DFT results

| Compound | Space group | System | Theory | Remark | Result | lab value |
|---|---|---|---|---|---|---|
| CsBr3 | R-3m | - | WC | doubtful: it relaxed to a cell whose proportions differ from the given one's by over 8% | elastic stiffness c11 13.17 GPa; elastic stiffness c12 10.98 GPa; elastic stiffness c13 7.93 GPa; elastic stiffness c33 10.02 GPa; elastic stiffness c44 -1.16 GPa | - |
| BaCrPO6 | P312 | on the lattice of BaMoPO6 | MACE-MPA-0 (machine-learned potential) | - | elastic stiffness c11 35.83 GPa; elastic stiffness c12 165.1 GPa; elastic stiffness c13 37.73 GPa; elastic stiffness c33 112.7 GPa; elastic stiffness c44 20.08 GPa | - |
| WCo2Al | Fm-3m | - | SevenNet-l3i5 (machine-learned potential) | - | elastic stiffness c11 244.5 GPa; elastic stiffness c12 275.5 GPa; elastic stiffness c44 98.67 GPa | - |
| α-CO | - | - | optPBE-vdW | - | elastic stiffness c11 4.94 GPa; elastic stiffness c12 4.73 GPa; elastic stiffness c44 3.06 GPa | C11 2.41 GPa (α, 61 K, ultrasonic), C12 1.44 GPa (α, 61 K, ultrasonic) |
| BiYbO$_{4}$ | I4$_{1}$/amd | - | DFT-r2SCAN | doubtful: the cell is unstable against strain in DFT | elastic stiffness c11 212.2 GPa; elastic stiffness c12 58.22 GPa; elastic stiffness c13 94.69 GPa; elastic stiffness c33 303.2 GPa; elastic stiffness c44 52.29 GPa | - |
| GaAsO3 | R3m | - | PBEsol0+SOC | doubtful: the cell is unstable against strain in DFT | elastic stiffness c11 249.3 GPa; elastic stiffness c12 143.1 GPa; elastic stiffness c13 40.11 GPa; elastic stiffness c33 145.5 GPa; elastic stiffness c44 10.81 GPa | - |
| TlNa$_{2}$SbO$_{4}$ | I$\bar{4}$2m | - | DFT-PBEsol | doubtful: the cell is unstable against strain in DFT | elastic stiffness c11 90.62 GPa; elastic stiffness c12 32.86 GPa; elastic stiffness c13 34.70 GPa; elastic stiffness c33 35.96 GPa; elastic stiffness c44 -25.20 GPa | - |
| InNaGeS$_{4}$ | I$\bar{4}$ | - | PET-OMAD-S+D3(BJ) (machine-learned potential) | - | elastic stiffness c11 41.61 GPa; elastic stiffness c12 14.63 GPa; elastic stiffness c13 14.33 GPa; elastic stiffness c33 30.43 GPa; elastic stiffness c44 13.64 GPa | - |
| Cu$_{3}$Ti | Pm$\bar{3}$m | - | optB88-vdW | doubtful | elastic stiffness c11 124.9 GPa | - |
| Cd$_{6}$Ni | R$\bar{3}$m | - | PET-OMat-S (machine-learned potential) | - | elastic stiffness c11 81.87 GPa; elastic stiffness c12 60.95 GPa; elastic stiffness c13 39.78 GPa; elastic stiffness c33 73.38 GPa; elastic stiffness c44 -1.34 GPa | - |
| SnCuNS | R$\bar{3}$m | - | PET-OMat-S (machine-learned potential) | - | elastic stiffness c11 136.4 GPa; elastic stiffness c12 108.7 GPa; elastic stiffness c13 37.25 GPa; elastic stiffness c33 134.6 GPa; elastic stiffness c44 0.12 GPa | - |
| AgLiC$_{2}$N$_{2}$ | R$\bar{3}$m | - | PET-MAD-S 1.6 (machine-learned potential) | - | elastic stiffness c11 37.29 GPa; elastic stiffness c12 16.50 GPa; elastic stiffness c13 15.17 GPa; elastic stiffness c33 191.7 GPa; elastic stiffness c44 0.10 GPa | - |
| ZnSn$_{2}$Sb$_{2}$ | P3m1 | - | PET-MAD-S 1.6 (machine-learned potential) | - | elastic stiffness c11 42.07 GPa; elastic stiffness c12 15.93 GPa; elastic stiffness c13 17.80 GPa; elastic stiffness c33 38.62 GPa; elastic stiffness c44 -18.58 GPa | - |
| Sn$_{4}$PdPt | P4/mmm | - | PET-OMat-S (machine-learned potential) | - | elastic stiffness c11 88.78 GPa; elastic stiffness c12 95.27 GPa; elastic stiffness c13 82.76 GPa; elastic stiffness c33 93.36 GPa; elastic stiffness c44 -5.90 GPa | - |
| PdInSn | R3m | - | SevenNet-0 (machine-learned potential) | - | elastic stiffness c11 42.26 GPa; elastic stiffness c12 54.90 GPa; elastic stiffness c13 56.92 GPa; elastic stiffness c33 110.3 GPa; elastic stiffness c44 -3.54 GPa | - |
| PdS | P6$_{3}$/mmc | - | MACE-MPA-0 (machine-learned potential) | doubtful: the cell is unstable against strain in DFT | elastic stiffness c11 72.84 GPa; elastic stiffness c12 124.5 GPa; elastic stiffness c13 103.2 GPa; elastic stiffness c33 170.9 GPa; elastic stiffness c44 -1.46 GPa | - |
| TiPdSi | P4/nmm | - | DFT-PBEsol | doubtful: the cell is unstable against strain in DFT | elastic stiffness c11 163.9 GPa; elastic stiffness c12 161.5 GPa; elastic stiffness c13 117.2 GPa; elastic stiffness c33 318.9 GPa; elastic stiffness c44 -138.9 GPa | - |
| FeHf$_{3}$ | Pm$\bar{3}$n | - | PET-OMat-S (machine-learned potential) | not the ground state | elastic stiffness c11 132.7 GPa; elastic stiffness c12 102.7 GPa; elastic stiffness c44 -76.66 GPa | - |
| Zn$_{3}$PbTe$_{4}$ | I$\bar{4}$2m | - | PET-OMAD-S+D3(BJ) (machine-learned potential) | - | elastic stiffness c11 52.76 GPa; elastic stiffness c12 37.67 GPa; elastic stiffness c13 36.90 GPa; elastic stiffness c33 52.00 GPa; elastic stiffness c44 -7.25 GPa | - |
| Nb7Mo | I4/mmm | - | PET-OMat-S (machine-learned potential) | - | elastic stiffness c11 193.7 GPa; elastic stiffness c12 196.2 GPa; elastic stiffness c13 149.3 GPa; elastic stiffness c33 236.7 GPa; elastic stiffness c44 -0.96 GPa | - |
| Ga$_{4}$ZnCd$_{3}$Sr$_{2}$ | P$\bar{4}$m2 | - | PET-OMat-S (machine-learned potential) | - | elastic stiffness c11 70.70 GPa; elastic stiffness c12 18.26 GPa; elastic stiffness c13 33.00 GPa; elastic stiffness c33 77.93 GPa; elastic stiffness c44 -17.46 GPa | - |
| MnIr2Sn | Fm-3m | on the lattice of MnIr2Ga | MACE-MPA-0 (machine-learned potential) | - | elastic stiffness c11 290.6 GPa; elastic stiffness c12 358.8 GPa; elastic stiffness c44 164.6 GPa | - |
| Cu$_{2}$ThAs$_{2}$ | P$\bar{3}$m1 | on the lattice of ThCu2P2 | DFT-r2SCAN | - | elastic stiffness c11 246.5 GPa; elastic stiffness c12 110.8 GPa; elastic stiffness c13 109.1 GPa; elastic stiffness c33 253.1 GPa; elastic stiffness c44 -35.01 GPa | - |
| Hf3GaC | Pm-3m | - | DFT-r2SCAN | doubtful | elastic stiffness c11 310.7 GPa | - |